## Hf₄O (Pm3̄m), titanium substituting for hafnium (14-fold site), 1 in 32
DFT-HSE06 results
DOS near EF (about ±0.4 eV): 0.512 states/eV per atom

## TaRhZn₂ (P4mm), neutral tantalum-site vacancy, 32-atom cell
DFT-r2SCAN results
DOS near EF (about ±0.4 eV): 0.443 states/eV per atom

## La₂Zn₂In (P4/mbm), neutral lanthanum on the indium site, 30-atom cell
DFT-HSE06 results
DOS near EF (about ±0.4 eV): 0.668 states/eV per atom

## HfTi2ZrO (P4/mmm)
LAK results
DOS near EF (about ±0.4 eV): 0.752 states/eV per atom